{"compound": "Ta5Ru6Al", "space_group": "#71", "method": "r²SCAN", "states at the Fermi level [per eV per atom]": 0.64}
{"compound": "NiIrPt2", "space_group": "Cmmm", "method": "r²SCAN", "electrons per atom (filled shells, Ni 3d)": 8.7, "band centre from the Fermi level (filled shells, Ni 3d) [eV]": -2.17, "electrons per atom (filled shells, Ir 5d)": 7.9, "band centre from the Fermi level (filled shells, Ir 5d) [eV]": -3.40, "electrons per atom (filled shells, Pt 5d)": 8.9, "band centre from the Fermi level (filled shells, Pt 5d) [eV]": -3.92}
{"compound": "C26H38N6S2", "space_group": "P-1", "method": "r2SCAN+rVV10", "gap slope with pressure [meV/GPa]": -72.6, "computed gap slope with log volume [eV]": 0.84, "computed least direct gap slope with log volume [eV]": 0.56, "hydrostatic bulk modulus [GPa]": 11.6}
{"compound": "Ag5TeO5", "space_group": "#12", "method": "r²SCAN", "electrons per atom (filled shells, Ag 4d)": 9.8, "band centre from the Fermi level (filled shells, Ag 4d) [eV]": -3.50, "electrons per atom (filled shells, Te 5s)": 0.7, "band centre from the Fermi level (filled shells, Te 5s) [eV]": -11.13, "electrons per atom (filled shells, Te 5p)": 1.2, "band centre from the Fermi level (filled shells, Te 5p) [eV]": -7.16}